Simulation summary

B2 RuTi [Pm-3m], (111)-oriented surface
functional: r2SCAN
electron work function: 3.8 eV

CaY2Th4Se12 [P-31m]
functional: r²SCAN+rVV10
formation enthalpy: -2.0 eV atom⁻¹

Ba2Sr4C9 [C2/m]
functional: r2SCAN
cell volume per atom: 18 Å³ per atom

CsF8Ga4H3O4 [P1], (20-1)-oriented surface
functional: r2SCAN
specific surface energy: 0.7 J/m²

O3SbSc [R-3]
functional: r2SCAN
shear modulus: 20 GPa
E: 49 GPa

BaLa2PdPt2 intermetallic [Pnma]
functional: r²SCAN+rVV10
cell volume per atom: 26 Å³ per atom

Hf5Bi2H4 [I4/mmm]
functional: r2SCAN
K_0: 41 GPa

KSr2Ni5Ge5 (potassium strontium nickel germanide) [Amm2]
functional: r²SCAN+rVV10
K_0: 44 GPa

Li2MgHfO4 (lithium magnesium hafnium oxide) [P-4m2]
functional: an optimally tuned hybrid (PBE-based)
tuned amount of Fock exchange in the short range: 31.0 %
Wannier spread Ω of the orbital used for tuning: 0.99 Å²

MgCdS2 [P-4m2]
functional: HSEsol
cell volume per atom: 23 Å³ per atom

Cd6In2Li3Se8Te4Tl [P-4], (103)-oriented surface
functional: r²SCAN+rVV10
specific surface energy: 0.5 J/m²

GdO5SiTi [Pbam]
functional: r²SCAN+U
remark: the magnetic order is undecided
net spin moment: 0.8 μ_B/atom

PdTiCl6 (palladium titanium chloride) [I4_122]
functional: r²SCAN+U
cell volume per atom: 35 Å³ per atom

Hf3Li4Mg24O40Zn8 [P1], Vac_O defect
functional: the study of a defect in DD-RSH-CAM (with r²SCAN's lattice and size correction)
DD-RSH-CAM donor ionisation energy E_CBM − E_D of the anion vacancy: 1.05 eV
acceptor charge transition level (CTL) of the defect above E_V in DD-RSH-CAM: 5.65 eV
DD-RSH-CAM depth of the defect's deepest level from the nearer band edge: 1.21 eV

AuHgIrPtZr2 [Amm2], (011)-oriented surface
functional: r2SCAN
specific surface energy: 1.6 J/m²

HfIn3Mn3O12Sb [R3]
functional: r²SCAN+U
formation enthalpy: -2.2 eV atom⁻¹